TiV$_{2}$WSi$_{2}$ (titanium vanadium tungsten silicide) (Pm, No. 6) / HSE06 / calculated VBM–CBM gap 0.0 eV
kaliochalcite (Cu$_{2}$H$_{3}$KO$_{10}$S$_{2}$), neutral vacant oxygen site (site 3 of 4), 36-atom simulation cell / HSE06 (remark: doubtful) / calculated largest energy gap near the Fermi level 2.829 eV
Ba4Mg4Ag4Al3Ga (R3m) / PBEsol / average DOS within approximately ±0.4 eV of the Fermi level 0.655 states/eV per atom / mixing energy relative to BaMgAgGa and BaMgAgAl in the R3m structure 0.133 meV atom⁻¹
Mg$_{5}$Pd$_{4}$Sn intermetallic (P4/mmm, No. 123), (110)-oriented surface, 8.8 Å thick layer / BEEF-vdW / workfunction 4.2 eV